We ran PBE+U on Mn2OS [R-3m] (no spin) and found that its density of states N(E) averaged over approximately EF ± 0.4 eV is 0.839 states/eV per atom.
When Pt10In2CTe [Pmmm] is calculated with DFT-PBE, the density of states N(E) averaged over approximately EF ± 0.4 eV is 0.362 states/eV per atom.
We ran revPBE on TaSi7C8 [P3m1] and found that its density of states N(E) averaged over approximately EF ± 0.4 eV is 0.164 states/eV per atom.
When Ti2Mo2S3Se5 [P3m1] (on the lattice of W2Mo2S3Se5) is calculated with DFT-PBEsol, the density of states N(E) averaged over approximately EF ± 0.4 eV is 0.309 states/eV per atom.
We ran DFT-PBEsol on Zr3Ti4N7 [Immm] (-1% biaxial strain in the (100) plane) and found that its density of states N(E) averaged over approximately EF ± 0.4 eV is 0.379 states/eV per atom.
We ran DFT-PBEsol on PbGe5 [C2/m] (-1.5% uniaxial strain along [100]) and found that its density of states N(E) averaged over approximately EF ± 0.4 eV is 0.210 states/eV per atom and its uniaxial stress σ (positive in tension) is -1.205 GPa.
When HfW2Ta3N6 [Pmm2] is calculated with DFT-PBE, the density of states N(E) averaged over approximately EF ± 0.4 eV is 0.390 states/eV per atom.
When spinel AgIn5S8 (-1% biaxial strain in the (001) plane) is calculated with PW91, the density of states N(E) averaged over approximately EF ± 0.4 eV is 0.049 states/eV per atom, the ΔE vs. the undeformed cell is 0.615 meV per atom and the mean in-plane stress σ∥ (positive = tensile) is -0.432 GPa.
When VAsCl [Amm2] (-2.4% uniaxial strain along [001]) is calculated with PBE+D3(BJ), the density of states N(E) averaged over approximately EF ± 0.4 eV is 0.664 states/eV per atom, the maximum local spin moment is 1.323 μ_B, the ΔE vs. the undeformed cell is 2.640 meV per atom and the uniaxial stress σ (positive in tension) is -1.801 GPa.
We ran DFT-PBEsol on ordered Ta0.5Nb0.5C [P-6] (+2.25% uniaxial strain along [0001], other dimensions held) and found that its density of states N(E) averaged over approximately EF ± 0.4 eV is 0.565 states/eV per atom.
When MnVO4 [Cmcm] (+3% uniaxial strain along [100]) is calculated with DFT (LDA), the density of states N(E) averaged over approximately EF ± 0.4 eV is 0.428 states/eV per atom, the spin polarization ratio near the Fermi energy is -67.28 %, the maximum local spin moment is 1.955 μ_B, the ΔE vs. the undeformed cell is 5.126 meV per atom and the uniaxial stress σ (positive in tension) is 5.304 GPa.
We ran AM05 on CoCu5Sn6 [R-3] (+3% biaxial strain in the (0001) plane) and found that its density of states N(E) averaged over approximately EF ± 0.4 eV is 0.519 states/eV per atom.
We ran DFT (LDA) on Y2Ru2GeSi [Pmn21] (+1.5% uniaxial strain along [100]) and found that its density of states N(E) averaged over approximately EF ± 0.4 eV is 0.662 states/eV per atom.
When ordered Hf0.25Ti0.75Si2 [C222] (-1.2% biaxial strain in the (001) plane) is calculated with DFT-PBE, the density of states N(E) averaged over approximately EF ± 0.4 eV is 0.345 states/eV per atom, the ΔE vs. the undeformed cell is 5.920 meV per atom and the mean in-plane stress σ∥ (positive = tensile) is -5.331 GPa.
When Ta2Mo2S7Se [P3m1] is calculated with PBE+D3(BJ), the density of states N(E) averaged over approximately EF ± 0.4 eV is 0.325 states/eV per atom.
We ran DFT-PBE on PbSi5Ge6 [P3m1] (+3% uniaxial strain along [0001], other dimensions held) and found that its density of states N(E) averaged over approximately EF ± 0.4 eV is 0.172 states/eV per atom, its ΔE vs. the undeformed cell is 7.505 meV per atom and its uniaxial stress σ (positive in tension) is 2.960 GPa.
We ran DFT-PBE on TaNb2N3 [Pmn21] (+1.6% biaxial strain in the (001) plane, other dimensions held) and found that its density of states N(E) averaged over approximately EF ± 0.4 eV is 0.101 states/eV per atom, its ΔE vs. the undeformed cell is 13.49 meV per atom and its mean in-plane stress σ∥ (positive = tensile) is 12.13 GPa.
When W3MoGeSi7 [Imm2] is calculated with DFT (r2SCAN), the density of states N(E) averaged over approximately EF ± 0.4 eV is 0.108 states/eV per atom.
We ran DFT-PBEsol on ordered Ta0.5Nb0.5Co2 [P-6m2] (+2% biaxial strain in the (0001) plane, other dimensions held) and found that its density of states N(E) averaged over approximately EF ± 0.4 eV is 1.465 states/eV per atom, its spin polarization ratio near the Fermi energy is -8.53 %, its maximum local spin moment is 0.806 μ_B and its mean in-plane stress σ∥ (positive = tensile) is 10.20 GPa.
We ran LAK on ScB12 [Fm-3m] (-1.5% biaxial strain in the (110) plane) and found that its density of states N(E) averaged over approximately EF ± 0.4 eV is 0.074 states/eV per atom, its ΔE vs. the undeformed cell is 6.942 meV per atom and its mean in-plane stress σ∥ (positive = tensile) is -9.252 GPa.
When ordered Zr1.5Ti0.5N [Amm2] is calculated with revTPSS, the density of states N(E) averaged over approximately EF ± 0.4 eV is 0.516 states/eV per atom.
When La2MnSb4 [P-4m2] (+3.6% shear strain between [100] and [001]) is calculated with DFT (LDA), the density of states N(E) averaged over approximately EF ± 0.4 eV is 0.447 states/eV per atom and the maximum local spin moment is 3.578 μ_B.
We ran WC on Be4HfTi3Si4 [P2/m] and found that its density of states N(E) averaged over approximately EF ± 0.4 eV is 0.273 states/eV per atom.
We ran DFT (r2SCAN) on Li2MnTa3O8 [R3m] and found that its density of states N(E) averaged over approximately EF ± 0.4 eV is 0.275 states/eV per atom, its spin polarization ratio near the Fermi energy is 7.85 % and its maximum local spin moment is 4.314 μ_B.
We ran DFT (LDA) on Pt3Pd4NiSi8 [Pm] (at 3 GPa) and found that its density of states N(E) averaged over approximately EF ± 0.4 eV is 0.255 states/eV per atom.
We ran r²SCAN+D3(BJ) on In2PI [P3m1] (at 4.5 GPa) and found that its density of states N(E) averaged over approximately EF ± 0.4 eV is 0.203 states/eV per atom.
We ran rev-vdW-DF2 on NbW3Te8 [P-6m2] (remark: doubtful) and found that its density of states N(E) averaged over approximately EF ± 0.4 eV is 0.279 states/eV per atom.
We ran DFT-PBE on PdNi6CuIn4 [Pmm2] and found that its density of states N(E) averaged over approximately EF ± 0.4 eV is 0.722 states/eV per atom.
We ran DFT (r2SCAN) on V4GaTe8 [F-43m] and found that its density of states N(E) averaged over approximately EF ± 0.4 eV is 0.414 states/eV per atom, its spin polarization ratio near the Fermi energy is 85.70 % and its maximum local spin moment is 1.968 μ_B.
We ran rev-vdW-DF2 on Nb4S6SeTe [P3m1] (on the lattice of Mo4S6SeTe) (remark: doubtful) and found that its density of states N(E) averaged over approximately EF ± 0.4 eV is 0.729 states/eV per atom.
When Ta2WReS8 [Pmm2] (-1% biaxial strain in the (010) plane) is calculated with DFT (LDA), the density of states N(E) averaged over approximately EF ± 0.4 eV is 0.221 states/eV per atom.
When Ca3Cu2O4Cl2 [I4/mmm] (+2.4% uniaxial strain along [001]) is calculated with DFT-PBE, the density of states N(E) averaged over approximately EF ± 0.4 eV is 0.146 states/eV per atom, the ΔE vs. the undeformed cell is 0.151 meV per atom and the uniaxial stress σ (positive in tension) is 0.342 GPa.